{"formula": "α-cristobalite SiO2(101) with 4.9 Si-CH3 per nm²", "case": "surface O atom (bonded to 2 Si; 2.4 Å below the surface's top heavy atom; one of 8 alike)", "xc": "PBEsol ΔSCF on r²SCAN+rVV10 geometries", "remark": "its lab check passed, but had no case like this", "EB(O 1s) (E_vac = 0, calibrated to one experimental line) [eV]": 536.90, "XPS chemical shift of O 1s from the substrate component [eV]": 0.10}
{"formula": "gaseous V(NEtMe)⁺", "case": "quartet, rearranged, cation of: (ethylmethylamido)vanadium", "xc": "ωB97X-D3(BJ)", "energy of zero-point vibrations [eV]": 2.997}
{"formula": "(111)-oriented silicon in which every top surface atom carries one H atom", "case": "etch step (*Si)3Si• + CH3Cl(g) → (*Si)3SiCl + CH3(g) (the dangling bond taking Cl from CH3Cl), 1.15 nm² surface cell", "xc": "HSE06-D3(BJ)//r²SCAN+rVV10", "remark": "its k-points omit Γ, so the gap may be too wide", "lowest unoccupied energy level of the slab relative to vacuum after the reaction step and removal of any gaseous product [eV]": -3.65}
{"formula": "Ge substituting for one Ta atom at a depth of 2.2 Å in Ta(110)", "xc": "BEEF-vdW on rescaled rev-vdW-DF2 geometries", "remark": "the same calculation in rev-vdW-DF2 missed its lab check on pure metals", "substitution energy of Ge for Ta relative to bulk Ge and bulk Ta [eV]": 0.11, "E_seg (vs. equivalent site 4.6 Å deep, negative when this site is preferred) [eV]": 0.36}
{"formula": "NO adsorbed on Si0.5Ge0.5(100)-(2×1), with one H on each dimer atom", "case": "coverage 0.82 per nm², intact", "xc": "RPBE-D3//r²SCAN+rVV10", "remark": "not checked against measurements; one random arrangement of the alloy; at best metastable, as a reacted form is lower in r2SCAN+rVV10", "adsorption energy E_ads (negative = exothermic) [eV]": -0.18}
{"formula": "third activated complex of the reaction in which HCl splits the indium–phosphorus bond of In(OH)₂(H₂O)-PH₂ (a cluster mimicking InP) in aqueous solution", "case": "3 further explicit waters, etchant at 1 mol/L, its parts already together, a path on which the metal first binds the new group; at this point: In-P breaks", "xc": "B3LYP-D4/C-PCM", "length of the In–P bond to the leaving group [Å]": 3.661, "imaginary frequency (absolute value) [cm^-1]": 62}
{"formula": "the aqueous cleavage of the Ge-S bond of GeH2(OH)-SGeH3 (a cluster model of GeS2) by HCl", "case": "3 further explicit waters, etchant at 1 mol/L, its parts already together, direct path with no adduct", "xc": "ωB97M-V/C-PCM//B3LYP-D4", "remark": "this method missed its lab check; the change with temperature is unreliable", "common logarithm of the transition-state theory (TST) rate per bond per second with 1 molar pre-associated etchant at 80 °C": 2.5}
{"formula": "surface-chlorinated monoclinic HfO₂(1̄11) (Cl coverage: 9.2 atoms/nm²)", "case": "reaction HfBr3* + Cl* → Hf vacancy + HfClBr3(g) at a top Hf atom (originally bonded to 4 O and 3 Cl), 1.31 nm² surface cell", "xc": "ωB97M-V//r²SCAN+rVV10", "remark": "not checked against measurements; includes the strain of a crowded layer; may include a rearrangement of the surface", "desorption energy of the volatile etch product [eV]": 1.74}
{"formula": "tBuNH2 adsorbed on bare NiSi(010), in the setting Pnma, whose b is the shortest axis", "case": "adsorbed as the whole molecule, 0.89 per square nanometre", "xc": "rev-vdW-DF2", "remark": "not checked against measurements; the thin slab distorts; the surface is metastable, as it has a lower form", "adsorption energy E_ads (negative = exothermic) [eV]": -1.58}
{"formula": "O atom loss from gaseous GeOI₂ to form GeI₂", "xc": "B2GP-PLYP-D3(BJ)//ωB97X-D3(BJ)", "remark": "not checked against measurements", "dissociation energy at 0 K [eV]": 3.60}
{"formula": "Ag at the Cu(111)/3C-SiC(111) coincidence interface with Si-terminated SiC", "case": "substituting on the most open Cu site, one solute atom per 0.72 nm², matched at 13:9 surface cells, rotated by 13.9°, SiC strained by -1.4% and -1.4%", "xc": "r2SCAN", "remark": "not checked against measurements; an idealized interface, with no sites tried inside the SiC", "dopant or impurity segregation energy, bulk Cu substitutional site as zero (negative if trapped) [eV]": -0.09}
{"formula": "InGaZnO4", "sg": "P2/m", "case": "vacancy of Zn next to interstitial H, Ga and Zn ordered in rows, charge -1, Cs symmetry, local vibrational mode: the 3rd highest of 3, a bend or wag of H across its bond to O", "xc": "r2SCAN", "harmonic frequency [cm^-1]": 764, "harmonic wavenumber after ¹⁶O → ¹⁸O isotopic substitution of one oxygen atom 0.98 Å from the defect's hydrogen [cm^-1]": 760}